First-principles data

Within r²SCAN+rVV10, for the best-conducting or the mean polarisation, Ca2CuTa3N6 [R-3m] is found to have a lowest plasmon excitation energy (polarization-averaged or polarized along the best-conducting direction) of 1.48 eV.

Within r²SCAN, for the best-conducting or the mean polarisation, Ni2H [Pnnm] (remark: above a zero of ε1 at 4.42 eV that is too damped to count) is found to have a lowest plasmon excitation energy (polarization-averaged or polarized along the best-conducting direction) of 16.85 eV.

Within r²SCAN+rVV10, for the best-conducting or the mean polarisation, TbSb (terbium monoantimonide) [Fm-3m] (remark: above a zero of ε1 at 0.57 eV that is too damped to count) is found to have a lowest plasmon excitation energy (polarization-averaged or polarized along the best-conducting direction) of 15.23 eV.

Within r²SCAN, for the best-conducting or the mean polarisation, YTa6O12 [Imm2] (remark: above a zero of ε1 at 0.91 eV that is too damped to count) is found to have a lowest plasmon excitation energy (polarization-averaged or polarized along the best-conducting direction) of 14.77 eV.

RhPtAl2 [Fm-3m] (wavelength: 633, thickness: 10) was studied in PBEsol, for the best-conducting or the mean polarisation (remark: above a zero of ε1 at 2.20 eV that is too damped to count), where its lowest plasmon excitation energy (polarization-averaged or polarized along the best-conducting direction) equals 18.95 eV.

La4Nb4W5O27 [P4/mmm] (wavelength: 633, thickness: 10) was studied in r²SCAN, for the best-conducting or the mean polarisation, where its lowest plasmon excitation energy (polarization-averaged or polarized along the best-conducting direction) equals 2.00 eV.

Within r²SCAN+rVV10, for the best-conducting or the mean polarisation, Ga3Bi [Pbcm] is found to have a lowest plasmon excitation energy (polarization-averaged or polarized along the best-conducting direction) of 13.81 eV.

Ag3In8Ga [C2] was studied in r²SCAN, for the best-conducting or the mean polarisation, where its lowest plasmon excitation energy (polarization-averaged or polarized along the best-conducting direction) equals 10.91 eV.

In6Ga [P4/mmm] was studied in r²SCAN, for the best-conducting or the mean polarisation, where its lowest plasmon excitation energy (polarization-averaged or polarized along the best-conducting direction) equals 11.32 eV.

Within r²SCAN, for the best-conducting or the mean polarisation, Cu4SiPS4 [I-4] (remark: above a zero of ε1 at 1.11 eV that is too damped to count) is found to have a lowest plasmon excitation energy (polarization-averaged or polarized along the best-conducting direction) of 18.94 eV.

Sc2SCl2 [P-3m1] was studied in r²SCAN+rVV10, for the best-conducting or the mean polarisation, where its lowest plasmon excitation energy (polarization-averaged or polarized along the best-conducting direction) equals 2.88 eV.

Sr7LaBi6Br2 [Fm-3m] was studied in r²SCAN+rVV10, for the best-conducting or the mean polarisation, where its lowest plasmon excitation energy (polarization-averaged or polarized along the best-conducting direction) equals 1.43 eV.

Ca3LaIr [Cmcm] was studied in r²SCAN, for the best-conducting or the mean polarisation (remark: above a zero of ε1 at 4.21 eV that is too damped to count), where its lowest plasmon excitation energy (polarization-averaged or polarized along the best-conducting direction) equals 9.78 eV.

Within r²SCAN, for the best-conducting or the mean polarisation, MgTi2O4 [R3m] (wavelength: 633, thickness: 10) (remark: above a zero of ε1 at 0.41 eV that is too damped to count) is found to have a lowest plasmon excitation energy (polarization-averaged or polarized along the best-conducting direction) of 1.85 eV.

CaGeSi [P-6m2] was studied in r²SCAN, for the best-conducting or the mean polarisation, where its lowest plasmon excitation energy (polarization-averaged or polarized along the best-conducting direction) equals 14.23 eV.

Within r²SCAN+rVV10, for the best-conducting or the mean polarisation, Pr4BiPdTe3 [R3m] (remark: above a zero of ε1 at 1.49 eV that is too damped to count) is found to have a lowest plasmon excitation energy (polarization-averaged or polarized along the best-conducting direction) of 13.97 eV.

Within r²SCAN+rVV10, for the best-conducting or the mean polarisation, NaCuMo2N4 [R-3m] (remark: above a zero of ε1 at 1.20 eV that is too damped to count) is found to have a lowest plasmon excitation energy (polarization-averaged or polarized along the best-conducting direction) of 13.07 eV.

Within r²SCAN, for the best-conducting or the mean polarisation, Cu7Ge2 [P-62m] is found to have a lowest plasmon excitation energy (polarization-averaged or polarized along the best-conducting direction) of 14.85 eV.

Ti9O2N4 [P-3c1] was studied in r²SCAN, for the best-conducting or the mean polarisation (remark: above a zero of ε1 at 0.59 eV that is too damped to count), where its lowest plasmon excitation energy (polarization-averaged or polarized along the best-conducting direction) equals 13.74 eV.

Fe3O2(O2)3 [R-3m] was studied in r²SCAN, for the best-conducting or the mean polarisation (remark: above a zero of ε1 at 0.45 eV that is too damped to count), where its lowest plasmon excitation energy (polarization-averaged or polarized along the best-conducting direction) equals 15.01 eV.

Within r²SCAN, for the best-conducting or the mean polarisation, Cs8Po [I4/m] (wavelength: 555, thickness: 200) is found to have a lowest plasmon excitation energy (polarization-averaged or polarized along the best-conducting direction) of 1.93 eV.

CsBaTaWO6 [F-43m] was studied in r²SCAN, for the best-conducting or the mean polarisation (remark: above a zero of ε1 at 0.70 eV that is too damped to count), where its lowest plasmon excitation energy (polarization-averaged or polarized along the best-conducting direction) equals 1.85 eV.

Within r²SCAN, for the best-conducting or the mean polarisation, Sr4IrIn [C2/c] is found to have a lowest plasmon excitation energy (polarization-averaged or polarized along the best-conducting direction) of 8.41 eV.

Within r²SCAN, for the best-conducting or the mean polarisation, CaPd2In [Fm-3m] (remark: above a zero of ε1 at 4.41 eV that is too damped to count) is found to have a lowest plasmon excitation energy (polarization-averaged or polarized along the best-conducting direction) of 11.65 eV.

Within r²SCAN, for the best-conducting or the mean polarisation, Cs8AlO4 [I-42m] (wavelength: 555, thickness: 200) is found to have a lowest plasmon excitation energy (polarization-averaged or polarized along the best-conducting direction) of 1.50 eV and an interband onset energy (interband ε₂ = 1, best-conducting or average polarisation) of 5.10 eV.

Within r²SCAN, for the best-conducting or the mean polarisation, LiMgSn [F-43m] is found to have a lowest plasmon excitation energy (polarization-averaged or polarized along the best-conducting direction) of 1.99 eV.

Within r²SCAN+rVV10, for the best-conducting or the mean polarisation, BaScSi [P4/nmm] (wavelength: 633, thickness: 10) (remark: above a zero of ε1 at 0.56 eV that is too damped to count) is found to have a lowest plasmon excitation energy (polarization-averaged or polarized along the best-conducting direction) of 11.74 eV.

Within r²SCAN, for the best-conducting or the mean polarisation, SrHf2N3 [P-3m1] is found to have a lowest plasmon excitation energy (polarization-averaged or polarized along the best-conducting direction) of 1.92 eV.

Bi4In8Ga4O21 [Cm] (wavelength: 633, thickness: 10) was studied in PBEsol, for the best-conducting or the mean polarisation, where its lowest plasmon excitation energy (polarization-averaged or polarized along the best-conducting direction) equals 1.74 eV and its interband onset energy (interband ε₂ = 1, best-conducting or average polarisation) equals 1.93 eV.

Within r²SCAN+rVV10, for the best-conducting or the mean polarisation, Tm3S4 [I4/mmm] is found to have a lowest plasmon excitation energy (polarization-averaged or polarized along the best-conducting direction) of 1.71 eV.

NaBiMo2O6 [Fm-3m] was studied in r²SCAN, for the best-conducting or the mean polarisation, where its lowest plasmon excitation energy (polarization-averaged or polarized along the best-conducting direction) equals 2.90 eV.

Within r²SCAN, for the best-conducting or the mean polarisation, Mg10Ti4TaCO9N5 [P3m1] (remark: above a zero of ε1 at 1.89 eV that is too damped to count) is found to have a lowest plasmon excitation energy (polarization-averaged or polarized along the best-conducting direction) of 18.23 eV.